First-principles data

- Co4PtAl5 (space group P4/mmm): SevenNet-l3i5 (machine-learned potential) lowest Γ-point phonon frequency excluding acoustic modes (imaginary reported as negative) 57.75 cm^-1
- Ti5Mg2 (space group C2/m): PET-OMat-S (machine-learned potential) lowest Γ-point phonon frequency excluding acoustic modes (imaginary reported as negative) 120.9 cm^-1
- ordered Mg0.5Hg0.5GeAs2 (space group I-4): PBEsol lowest Γ-point phonon frequency excluding acoustic modes (imaginary reported as negative) 36.49 cm^-1
- Ca2PI (space group P3m1): LDA lowest Γ-point phonon frequency excluding acoustic modes (imaginary reported as negative) 65.66 cm^-1
- ordered Rb0.5K0.5BaSb (space group P-6m2): SevenNet-l3i5 (machine-learned potential) lowest Γ-point phonon frequency excluding acoustic modes (imaginary reported as negative) 27.85 cm^-1
- TaRuSi (space group Pnma): PET-OMat-S (machine-learned potential) lowest Γ-point phonon frequency excluding acoustic modes (imaginary reported as negative) 84.75 cm^-1
- MgGeAl2In2O8 (space group Cm): MACE-MPA-0 (machine-learned potential) lowest Γ-point phonon frequency excluding acoustic modes (imaginary reported as negative) 67.38 cm^-1
- MnCo7 (space group Im-3m): PET-OMat-S (machine-learned potential) lowest Γ-point phonon frequency excluding acoustic modes (imaginary reported as negative) -72.48 cm^-1
- ZrCo5 (space group Cmmm): PBEsol lowest Γ-point phonon frequency excluding acoustic modes (imaginary reported as negative) 118.1 cm^-1
- Zr2CoNiSi2 (space group R-3m): PET-OMat-S (machine-learned potential) lowest Γ-point phonon frequency excluding acoustic modes (imaginary reported as negative) 95.90 cm^-1
- ordered In0.8Al0.2P0.4Sb0.6 (space group Imm2): PBEsol lowest Γ-point phonon frequency excluding acoustic modes (imaginary reported as negative) 29.77 cm^-1
- carbonyl sulfide (space group R3m), at a pressure of 4.5 GPa: rVV10 lowest Γ-point phonon frequency excluding acoustic modes (imaginary reported as negative) 169.3 cm^-1
- ordered RhIn0.2Al0.8 (space group P4/mmm): PBEsol lowest Γ-point phonon frequency excluding acoustic modes (imaginary reported as negative) 67.82 cm^-1
- Sc2MnRuCo4C2 (space group I4/mmm): PET-OMat-S (machine-learned potential) lowest Γ-point phonon frequency excluding acoustic modes (imaginary reported as negative) 116.6 cm^-1
- SRO (space group P2_1/m): HSEsol lowest Γ-point phonon frequency excluding acoustic modes (imaginary reported as negative) 118.3 cm^-1
- BaV4O9 (space group Pmmn): CHGNet 0.3.0 (machine-learned potential) lowest Γ-point phonon frequency excluding acoustic modes (imaginary reported as negative) 39.61 cm^-1
- Y3Fe2Co6Ni (space group R-3m): PET-OMat-S (machine-learned potential) lowest Γ-point phonon frequency excluding acoustic modes (imaginary reported as negative) 78.60 cm^-1
- magnesium antimonate (space group P-42_1m): PBEsol lowest Γ-point phonon frequency excluding acoustic modes (imaginary reported as negative) 98.74 cm^-1
- Co2AgNi (space group P4/mmm): MACE-MPA-0 (machine-learned potential) lowest Γ-point phonon frequency excluding acoustic modes (imaginary reported as negative) 72.72 cm^-1
- chalcopyrite LiInS2 (space group I-42d): PET-OMat-S (machine-learned potential) lowest Γ-point phonon frequency excluding acoustic modes (imaginary reported as negative) 88.43 cm^-1
- ordered RbNaAgSb0.5P0.5 (space group Pm): PET-MAD-S 1.6+D3(BJ) (machine-learned potential) lowest Γ-point phonon frequency excluding acoustic modes (imaginary reported as negative) 58.75 cm^-1
- Zr2N2O (space group I4/mmm), +2% biaxial strain parallel to (100): PBEsol lowest Γ-point phonon frequency excluding acoustic modes (imaginary reported as negative) 161.1 cm^-1, average high-frequency dielectric constant 5.921, direction-averaged n(0) 2.433
- PdHgIn4 (space group P4/mmm): PET-OMat-S (machine-learned potential) lowest Γ-point phonon frequency excluding acoustic modes (imaginary reported as negative) 42.81 cm^-1
- Pt7Ag4 (space group C2/m): EAM (force field) lowest Γ-point phonon frequency excluding acoustic modes (imaginary reported as negative) 55.10 cm^-1
- C10H2CuF12O4 (space group P-1): r2SCAN+D3(BJ) lowest Γ-point phonon frequency excluding acoustic modes (imaginary reported as negative) 25.51 cm^-1
- Ni3Mn3Ga2 (space group Pmmm): PBEsol (remark: not the ground state) lowest Γ-point phonon frequency excluding acoustic modes (imaginary reported as negative) 146.3 cm^-1
- Co3Ni2Si5 (space group C2/m): MACE-MPA-0 (machine-learned potential) lowest Γ-point phonon frequency excluding acoustic modes (imaginary reported as negative) 76.03 cm^-1
- Hf2FePdP2 (space group P-4m2): PBEsol lowest Γ-point phonon frequency excluding acoustic modes (imaginary reported as negative) 103.8 cm^-1
- C15H10O2 (space group P-1), at a pressure of 0.5 GPa: rVV10 (remark: doubtful: the cell isn't fully relaxed) lowest Γ-point phonon frequency excluding acoustic modes (imaginary reported as negative) 37.34 cm^-1
- Cd4SnTe5 (space group R-3m): SevenNet-l3i5 (machine-learned potential) lowest Γ-point phonon frequency excluding acoustic modes (imaginary reported as negative) -27.68 cm^-1
- HfTi2VO8 (space group C222): PET-OMat-S (machine-learned potential) lowest Γ-point phonon frequency excluding acoustic modes (imaginary reported as negative) -266.9 cm^-1
- AuAlSiSe4 (space group I-4): SevenNet-0 (machine-learned potential) lowest Γ-point phonon frequency excluding acoustic modes (imaginary reported as negative) 29.77 cm^-1